Calculated properties

Q: What does r2SCAN+rVV10 with HSE06 band edges give for MgI2 (0001) on top of Ag2BaSnS4 (010), lattice match 2?
A: The Ev(MgI2) - Ev(Ag2BaSnS4) is -1.28 eV and the Ec(MgI2) - Ec(Ag2BaSnS4) is 1.53 eV.

Task: estimate the r2SCAN+rVV10 result for TiO2 (101) (I4_1/amd) grown on MoO3 (100), lattice match 2.
Answer: work of separation W_sep 0.319 J/m², shortest nearest-neighbour distance across the interface 2.39 Å and interface dipole potential 0.635 eV

Q: What does r2SCAN+rVV10 with HSE06 band edges give for ZrSe2/TeO2 bilayer?
A: The Ec(ZrSe2) - Ec(TeO2) is -1.95 eV.

Task: estimate the r2SCAN+rVV10 result for BaO (100) grown on BaS (100).
Answer: work of separation W_sep 0.448 J/m², shortest nearest-neighbour distance across the interface 2.97 Å and interface dipole potential -0.774 eV

Q: What does r2SCAN+rVV10 give for ScZr8Bi [Cmmm, orthorhombic]?
A: The heat of formation is -0.11 eV atom⁻¹.

Task: estimate the r2SCAN+rVV10 with HSE06 band edges result for monolayer ZrSe3 on Ga(010) (remark: the sheet didn't stay whole; this method failed a lab check: a barrier's change between two contacts, against spectra).
Answer: Schottky barrier height for electrons 0.238 eV and Schottky barrier height for holes 0.986 eV

Q: What does r2SCAN+rVV10 give for the interface between Ni (001) and ZrO2 (110) (polar orthorhombic hafnia type) (remark: this method failed a lab check: a work of adhesion's change between two substrates)?
A: The work of separation W_sep is 2.07 J/m², the Wad (capped at 2γ_metal) is 2.07 J/m² and the angle of contact is 107 °.
When Ni on ZrO2 is measured, the work of adhesion is 0.9 J/m² (liquid metal).

Q: What does r2SCAN+rVV10 with HSE06 band edges give for I-42d SiO2(110) on F-43m ZnSe(100)?
A: The Ev(SiO2) - Ev(ZnSe) is -3.12 eV and the Ec(SiO2) - Ec(ZnSe) is 2.36 eV.